Simulation summary

When AgTeI (C2/m) is calculated with HISS+SOC, the computed bandgap is 1.2 eV. We ran HSEsol+SOC on a slab model of the (100) surface of RuIn<sub>3</sub> (about 7 Å thick, with Pb for the outermost In) and found that its computed bandgap is 0.0 eV.